Computed values

HSE06 gives a nearest-neighbor Mg_Ga–H_i pair in β-Ga2O3 [C2/m] (charge +1, spin 1/2, on the Ga site with 6 O at a mean 2.00 Å, about C1 symmetry, nucleus: Ga with 6 O at 1.93 to 2.11 Å, 2.11 Å from the atom with the most spin) a quadrupole coupling eQVzz/h of ⁶⁹Ga of 21.3 MHz, a field-gradient asymmetry η of 0.18, a net spin on the atom (in its Voronoi cell) of -0.006 electrons, a net s spin on the atom (in its PAW sphere) of -0.002 electrons, a net p spin on the atom (in its PAW sphere) of -0.005 electrons and a net d spin on the atom (in its PAW sphere) of -0.001 electrons.

rev-vdW-DF2 gives the reaction Mo(N(CH3)2)3(NH2)* → Mo(HN(CH3)2)(N(CH3)2)2(NH)* on Mo/N-terminated β-Mo2N(001) (remark: this method puts whole depositions too far uphill) a reaction energy (each species adsorbed separately) of 0.02 eV.

r2SCAN predicts that Cl diffusion along the Σ3 (111)[1-10] symmetric tilt grain boundary in bcc Mo (remark: this method missed its lab check) has an activation energy including any defect formation (along [1-10]) of 1.43 eV, an activation energy including any defect formation (along [11-2]) of 1.46 eV, an activation energy in the easiest direction minus the bulk's of -1.64 eV and an activation energy in the easiest direction minus the bulk's, plus the segregation energy of -3.56 eV.

HSE06 on r2SCAN geometries predicts that an O atom (bonded to 3 In and 1 Zn; 3.00 Å from the defect) at interstitial H (charge +1; as a hydroxyl; nearest metals Ga at 2.5 Å, In at 2.6 Å, In at 2.6 Å, Zn at 2.8 Å and In at 2.9 Å) in a-In–Ga–Zn–O with cation ratio In:Ga:Zn = 2:1:1 (remark: such values missed their lab check; a learned potential made the glass) has a quadrupole coupling C_Q of ¹⁷O of -2.56 MHz.

rev-vdW-DF2 gives the band of the scissor of NH2 bonded to Hf and Si (the lower in wavenumber of 2 such; 2 modes per cell) at the reacting site after the step N-H* + Hf(OMe)4 → N-Hf(OMe)3* + MeOH on β-Si3N4(0001) with 6.0 NH2/nm² and 6.0 NH/nm² (1.5 nm² cell) (remark: not checked against measurements; the product may have lower forms) an infrared intensity (per cell, field normal to the surface) of 30 km/mol.

RPBE-D3//r2SCAN+rVV10 predicts that GaMe3 adsorbed on Ge(100)-(2×1), with one OH and one H on each dimer, and every OH on the same side of the row (coverage 0.78 per nm², intact) (remark: not checked against measurements; at best metastable, as a reacted form is lower in r2SCAN+rVV10) has an adsorption energy (negative if bound) of -0.80 eV.

PBEsol ΔSCF on r2SCAN+rVV10 geometries predicts that an N atom (in C6H16MoN3; bonded to H and Mo; accepting an H bond from O) of the adsorbed product of the step O-Mo(NtBu)2(NMe2)* → O-Mo(NtBu)(NMe2)(NH)* + Me2C=CH2 (earlier: Mo(NtBu)2(NMe2)2 binds at O-H and loses NMe2 as HNMe2) on α-cristobalite SiO2 (101) with silanol number αOH = 4.9 nm⁻² (single silanols) (coverage 0.61 per nm²) (remark: its lab check passed, but had no case like this; the product may have lower forms) has a core-level N 1s binding energy (from the vacuum level of the adsorbate-free surface, calibrated to one measured line) of 402.98 eV.

rev-vdW-DF2 predicts that the reaction Ta(NH3)Cl* → TaCl* + NH3* on N-terminated ε-TaN(10-11) (remark: this method puts whole depositions too far uphill) has a reaction energy (each species adsorbed separately) of -0.40 eV.

r2SCAN+rVV10//PBE0-D3(BJ) predicts that the gas-phase reaction Ti(CH3CH(CH3)O)4 → Ti(CH3CH(CH3)O)3 + CH3CH(CH3)O (remark: not checked against measurements) has a reaction enthalpy at 298 K of 409.1 kJ/mol.

ωB97M-V//ωB97X-D3(BJ) gives gaseous InCl2I (name: dichloroiodoindium) a In 5s share of the extra electron's orbital in the relaxed anion of 37 %, a In 5p share of the extra electron's orbital in the relaxed anion of 20 %, a Cl 3p share of the extra electron's orbital in the relaxed anion of 19 %, a I 5p share of the extra electron's orbital in the relaxed anion of 17 %, a share of the extra electron's orbital in the relaxed anion that lies outside the free atoms' occupied shells of 7 % and a root-mean-square radius of the extra electron's orbital in the relaxed anion of 2.3 Å.

CCSD(T)//PBE0-D3(BJ) gives the gas-phase reaction BH2OH → BH2O + H (remark: not checked against measurements; a large T1 diagnostic) a reaction enthalpy at 298 K of 425.2 kJ/mol.

binary-encounter-Bethe (BEB) theory on Hartree-Fock orbitals with an ωB97M-V threshold gives gaseous Ru(acac)2 (name: bis(acetylacetonato)ruthenium) (remark: not checked against measurements; Hartree-Fock's electronic state may differ from DFT's) a total electron-impact ionization cross section at 8 eV of 0.147 Å², a total electron-impact ionization cross section at 10 eV of 0.665 Å², a total electron-impact ionization cross section at 12 eV of 1.72 Å², a total electron-impact ionization cross section at 15 eV of 3.99 Å², a total electron-impact ionization cross section at 20 eV of 10.2 Å² and a total electron-impact ionization cross section at 30 eV of 20.5 Å².

ωB97X-D3(BJ) predicts that gaseous Mo(PhEt)(CO)3 (name: tricarbonyl(ethylbenzene)molybdenum) has a Hirshfeld charge on the Mo atom of 0.24 e, a Hirshfeld charge on the ethylbenzene ligand of 0.15 e and a Hirshfeld charge on each carbonyl ligand of -0.13 e.

HSE06-D3(BJ)//r2SCAN+rVV10 gives the etch reaction MgCl2(s) + CO(g) → MgCl2(CO)(g) of bulk MgCl2 [R-3m] (remark: only r2SCAN+rVV10 has a lab check's verdict) an overall reaction energy per atom removed of 2.33 eV.

PBEsol predicts that tetragonal (P42/nmc) Hf0.5Zr0.5O2 doped with 6.25 at.% Ti (cation basis) (clamped to the polar phase's (111) plane at +1% biaxial strain, in its own lowest orientation, one quasi-random Hf15Zr15Ti2O64 cell) (remark: not checked against measurements) has a shortest edge of the pseudocubic cell of 5.034 Å, a middle edge of the pseudocubic cell of 5.073 Å and a longest edge of the pseudocubic cell of 5.198 Å.

DD-PBE0 on HSE06 geometries predicts that Y_Hf in monoclinic HfO2 [P21/c] (charge 0, spin 1/2, about C1 symmetry, nucleus: O with 2 Hf at 2.14 to 2.16 Å and 1 Y at 2.37 Å, with the most spin) (remark: a lower, rearranged state exists) has an isotropic ¹⁷O hyperfine coupling a of -41.1 MHz, an axial ¹⁷O hyperfine coupling b (A∥ = a + 2b) of -116 MHz, a quadrupole coupling eQVzz/h of ¹⁷O of -13.9 MHz and a net spin on the atom (in its Voronoi cell) of 0.776 electrons.

ωB97M-V//ωB97X-D3(BJ) predicts that the gas-phase DEA reaction TiH2Cl2 + e⁻ → TiHCl2⁻ + H (remark: not checked against measurements; unsure, as CCSD(T) disagrees) has a thermochemical threshold energy at 0 K of 0.23 eV.

PBE0-D3(BJ)//ωB97X-D3(BJ) predicts that the gas-phase dissociative ionization e⁻ + Ru(Me-amd)(CO) → Ru(CO)⁺ + Me-amd + 2 e⁻ (Me-amd: N,N'-dimethylacetamidinato) (remark: not checked against measurements) has a thermochemical threshold energy at 0 K of 10.95 eV.

HSE06 predicts that Si dangling bond back-bonded to two Si and one O near the HfSiO4/Si(001) interface (0.6 Å into the Si from interface 2, the lower (001) face of Si against HfSiO4) (remark: one site in one model; this method failed its lab check) has a transition level above valence band of Si (+1/0) of 0.37 eV, a transition level below conduction band of Si (+1/0) of 0.76 eV, a transition level above valence band of amorphous HfSiO4 (+1/0) of 3.70 eV and a transition level below conduction band of amorphous HfSiO4 (+1/0) of 2.20 eV.

transition-state theory on optB88-vdW//r2SCAN+rVV10 gives the reaction MoO2Cl* + H2 → (MoO2Cl·H2)* (with its H-H bond parted) on amorphous WO3 with 4.1 OH per nm² (a model of tungsten's native oxide), carrying the product of O-H* + MoO2Cl2 → O-MoO2Cl* + HCl (1.46 nm² cell, gas at 10 Pa) (remark: not checked against measurements; a spin crossing wasn't calculated; one patch of a glass that a learned potential made; the path was followed in a higher electronic state; the precursor's own reaction is doubtful; with estimated vibrations) a log10 of the rate constant of the reaction from the adsorbed state in s⁻¹ (250 °C) of -7.1.

LAK on r2SCAN geometries gives an O atom (bonded to 2 In, 1 Ga and 1 Zn; 3.27 Å from the defect) at an O vacancy holding one H (charge +1; as H on metal; the missing O was bonded to 3 In and 1 Zn; nearest metals In at 2.1 Å, In at 2.3 Å, In at 2.4 Å, Zn at 2.4 Å and Zn at 3.0 Å) in amorphous InGaZnO4 (remark: such values missed their lab check; a learned potential made the glass) a quadrupole coupling C_Q of ¹⁷O of -2.75 MHz.

ωB97M(2)//PBE0-D3(BJ) predicts that the gas-phase reaction Ru(EtCp)(dmpd) + HF → Ru(dmpd)F + EtCpH (dmpd: 2,4-dimethylpentadienyl) (remark: not checked against measurements) has a reaction enthalpy at 298 K of 240.6 kJ/mol.

RPBE//r2SCAN+rVV10 predicts that the etch step *AgBr + *Br → AgBr2(g) (the Ag is an adatom, and takes Br from the terrace) on Ag(111) with a terrace Br density of 0.9 per nm² (1.15 nm² cell) (remark: not checked against measurements; the open-shell product is less sure) has an overall barrier (largest rise from any state to a later one, desorption included) of 1.80 eV.

ωB97M-V/SMD//B3LYP-D4 with 12 explicit outer waters plus a DLPNO-CCSD(T) correction found without them predicts that the aqueous equilibrium [MoO4]²⁻ + C3H6O3 ⇌ [MoO3(C3H4O3)]²⁻ + H2O (ligand, in any protonation state: L-lactate) (remark: not checked against measurements, and ωB97M-V/SMD's mean absolute error on binding constants is 1.8 log units) has a log10 of the equilibrium constant at 25 °C of 5.8.